First-principles data

Task: estimate the DFT (r2SCAN) result for 4H-SiC (P63mc) with a substitutional O concentration of 1.3×10²¹/cm³ (2.78% of Si lattice sites) (periodic array of neutral dopants, site beside 4 C (hexagonal), at the undoped r2SCAN lattice, site symmetry m) (remark: not checked against measurements; another form is close in energy, and other methods may prefer it).
Answer: mean normal strain (ε_xx + ε_yy + ε_zz)/3 on freeing the cell 0.055 %, (c − c₀)/c₀ expected on cell optimisation -0.226 %, lattice strain perpendicular to the c axis upon cell relaxation 0.195 %, linear lattice dilation per unit dopant density 0.41 Å³ and calculated lattice-strain contribution to the doping-induced band gap change 0.022 eV

Q: What does rev-vdW-DF2 give for Al(CH3)2Cp adsorbed on Al/Cu-terminated η2-CuAl(001) (axes b < c < a) (remark: this method missed its lab check on binding energies)?
A: The Gibbs free energy change on adsorption (harmonic) at 200 °C and 10 Pa is -0.11 eV, the Gibbs free energy change on adsorption (harmonic) at 300 °C and 10 Pa is 0.18 eV and the Gibbs free energy change on adsorption (harmonic) at 400 °C and 10 Pa is 0.47 eV.

Task: estimate the r2SCAN on HSE06 geometries result for N on O's site next to Si on Hf's site in HfO2 in Pca21 (charge 0, spin 1/2, on the O site with 3 Hf at a mean 2.10 Å, about C1 symmetry, nucleus: Si with 4 O at 1.69 to 1.97 Å and 1 N at 1.83 Å, part of the defect, 1.83 Å from the atom with the most spin) (remark: this charge is never the stable one; the electron may be partly the host's own; the isotropic part lacks core polarization).
Answer: ²⁹Si a_iso 41.6 MHz and silicon-29 dipolar hyperfine coupling constant (A∥ − A_iso)/2 0.85 MHz

Task: estimate the r2SCAN on r2SCAN+rVV10 geometries result for an m-Hf₀.₅Zr₀.₅O₂ (1̄11) slab in vacuum (P21/c, 6 cation layers) (Hf and Zr in alternate planes, with 2 H2O taken up on each face, doped with 2 N for O and 1 O vacancy per 44 Å² cell, dopants in the outermost cation layer at the face with the higher vacuum level before doping) (remark: not checked against measurements).
Answer: N solution energy E_sol (NH₃ as source, H₂O as by-product) 1.196 eV per N

Task: estimate the binary-encounter-Bethe (BEB) theory on G0W0 levels//ωB97X-D3(BJ) result for gaseous SnH2(NMe2)2 (name: bis(dimethylamido)dihydridotin) (remark: not checked against measurements).
Answer: total ionization cross section at an incident electron energy of 70 eV 22.4 Å², total ionization cross section at an incident electron energy of 100 eV 21.5 Å², total ionization cross section at an incident electron energy of 200 eV 16.7 Å², total ionization cross section at an incident electron energy of 500 eV 9.66 Å² and total ionization cross section at an incident electron energy of 1000 eV 5.81 Å²

Task: estimate the LC-ωPBE-D3(BJ)/SMD//B3LYP-D4 with no outer waters result for the aqueous conversion of [Hf(H2P2O7)(OH)2(H2O)4] (capped trigonal prismatic, singlet, ligand bound by 1 phosphoryl O, protonated at phosphoryl O ×2) to [Hf(HP2O7)(OH)(H2O)3] (pentagonal bipyramidal, singlet, ligand bound by 3 phosphoryl O, protonated at phosphoryl O) (balanced by liquid water; ligand, in any protonation state: pyrophosphate) (remark: not checked against measurements).
Answer: standard Gibbs free energy change at 25 °C -23.3 kJ mol⁻¹

Q: What does TASK on r2SCAN geometries give for AlAs (F-43m) at 6.25% C occupancy of the As site (1.4×10²¹ C atoms per cm³) (periodic dopants in charge state q = 0, undoped lattice parameters from r2SCAN, w/o SOC) (remark: not checked against measurements)?
A: The VBM shift upon doping, with host-core alignment is 0.137 eV, the Bloch spectral weight of the VB edge is 96 %, the percentage contribution of carbon to the valence band maximum (VBM) is 2.9 %, the CBM shift upon doping, with host-core alignment is 0.040 eV, the spectral weight retained by the conduction band edge is 94 % and the projection of the CBM state onto C is 2.7 %.

Task: estimate the RPBE on r2SCAN geometries result for the Ge interstitial (Geᵢ) in niobium carbide (NbC) in Fm3̄m (remark: not checked against measurements; the ideal crystal is unstable in this method; it pushes an atom of C off its site).
Answer: solution energy of Ge relative to bulk Ge 7.59 eV

Task: estimate the binary-encounter-Bethe (BEB) theory on G0W0 levels//ωB97X-D3(BJ) result for gaseous In(allyl)Me2 (name: (allyl)dimethylindium) (remark: not checked against measurements).
Answer: total ionization cross section at an incident electron energy of 70 eV 19.7 Å², total ionization cross section at an incident electron energy of 100 eV 19.0 Å², total ionization cross section at an incident electron energy of 200 eV 15.1 Å², total ionization cross section at an incident electron energy of 500 eV 8.93 Å² and total ionization cross section at an incident electron energy of 1000 eV 5.44 Å²

Q: What does LAK + Landauer transport give for the [12̄10](303̄4) symmetric tilt GB (tilt axis, then GB plane) in hcp Hf (remark: the same calculation in r2SCAN missed its lab check)?
A: The area-specific resistance is 2.85 fΩ m², the 1 − T̄ (T̄ = mean electron transmission probability) is 59.7 % and the Landauer conductance divided by cross-sectional area is 0.2092 ×10¹⁵ S/m².

Q: What does RPBE on rescaled r2SCAN geometries give for an added sulfur atom in amorphous Ta₃₆Si₁₄N₅₀ (in one cell, at the most stable site, with nearby atoms Ta 2.42, Ta 2.44, Ta 2.47, Ta 2.51, N 2.72, N 2.75, Si 2.76 Å away, without zero-point energy) (remark: not checked against measurements; a cell of the glass isn't fully settled; a most stable site has a host atom moved to another place, and a lower one may have been missed; a learned potential made the glass)?
A: The solution energy per atom at the energetically most favourable site, relative to spin-triplet S₂(g) is -0.84 eV.

Q: What does ωB97M-V/SMD//B3LYP-D4 give for the B-O bond-breaking step in the etching of borosilicate glass by aqueous H₃PO₄ + H₃O⁺ (cluster model BF₂-OSi(OH)₃) (3 more waters included explicitly, 1 mol dm⁻³ etchant with its components already associated, proceeds associatively) (remark: this method missed its lab check)?
A: The electronic energy ΔE of the prereaction complex referenced to the free reactants is -59.2 kJ mol⁻¹, the electronic energy of TS1 (B–O bond formation and H transfer) relative to the separated reactants is -45.7 kJ mol⁻¹, the E_el(INT1, adduct) − E_el(separated reactants) is -106.4 kJ mol⁻¹, the electronic energy ΔE of the second TS (transfer of H) measured from the separated reactants is -64.8 kJ mol⁻¹, the electronic energy ΔE of intermediate 2 (adduct) referenced to the free reactants is -82.3 kJ mol⁻¹ and the electronic energy of TS3 (B-O bond cleavage) relative to the separated reactants is -38.2 kJ mol⁻¹.

Task: estimate the HSE06 on r2SCAN geometries result for an O atom (bonded to 4 Ga; 3.53 Å from the defect) at an O vacancy with one H 2.9 Å away (charge -1; as H on metal; the missing O was bonded to 3 Ga; the metals nearest to the vacant site are Ga at 1.3 Å, Ga at 1.6 Å, Ga at 2.6 Å, Ga at 3.5 Å and Ga at 3.5 Å) in amorphous-phase Ga₂O₃ (remark: such values missed their lab check; a learned potential made the glass; metals trap two of the electrons).
Answer: oxygen-17 quadrupolar coupling C_Q 2.94 MHz

Q: What does DLPNO-CCSD(T)/CBS//B3LYP-D4 plus ωB97M-V/SMD solvation give for the aqueous reaction Si(OH)₃-NHSiH₃ + HF₂⁻ (Si–N scission, SiN_x cluster model) (microsolvated with 1 extra H2O, 1 mol·L⁻¹ etchant, associative (via adduct)) (remark: this method missed its lab check; with so few waters the separated reactants lie too high, so the etchant seems too reactive)?
A: The relative Gibbs energy of the pre-reactive complex (25 °C, separated reactants as zero) is 8.8 kJ mol⁻¹, the Gibbs energy of activation Δ‡G for TS1 measured from the isolated reactants (formation of the Si-F bond, 25 °C) is 37.7 kJ mol⁻¹, the ΔG of the first intermediate (adduct) vs. separated reactants at 25 °C is 20.7 kJ mol⁻¹, the G_rel of the 2nd TS (2 H transfers, T = 25 °C, zero at isolated reactants) is 68.7 kJ mol⁻¹, the ΔG of the second intermediate vs. separated reactants (adduct, 25 °C) is 9.7 kJ mol⁻¹ and the free energy at 25 °C of the third activated complex (cleavage of the Si-N bond) with the separated reactants taken as zero is 15.9 kJ mol⁻¹.

Task: estimate the ωB97M-V/SMD//B3LYP-D4 result for aqueous-phase scission of the aluminum–oxygen bond in AlF₂(H₂O)-OAl(OH)₂(H₂O) (a molecular model for Al₂O₃) by HCl (3 extra explicit H2O, [preassociated etchant] = 1 M, via initial coordination of the entering group to the metal) (remark: this method missed its lab check; includes the metal's uptake of water; the metal may hold too few waters; forms with a further bridge, which can be much lower, were left out).
Answer: relative Gibbs energy of the pre-reactive complex (25 °C, separated reactants as zero) -58.8 kJ mol⁻¹, Gibbs energy of activation Δ‡G for TS1 measured from the isolated reactants (formation of the Al-Cl bond, 25 °C) -33.2 kJ mol⁻¹, intermediate free energy referenced to the free reactants (bond not yet broken, entering group other than water bonded to the metal, 25 °C) -46.0 kJ mol⁻¹ and ΔG of the product complex vs. separated reactants (25 °C) -32.2 kJ mol⁻¹

Task: estimate the r2SCAN+rVV10 result for the band of the bend of OH bonded to two Al (mixed with the bend of OH bonded to two Al and Ti; the 3rd highest in wavenumber of 3 such; 2 modes per cell) at the reacting site after the step O-SiMe3* + TiCl4 → O-TiCl3* + SiMe3Cl (earlier: SiMe3(NMe2) binds at O-H and loses NMe2 as HNMe2) on hydroxylated α-Al₂O₃(0001) surface with 15.3 bridging OH groups per nm² (cell area 1.4 nm²) (remark: not checked against measurements; the product may have lower forms; less sure, as it couples to atoms that were held).
Answer: per-cell infrared absorption intensity for light polarized normal to the surface 41 km/mol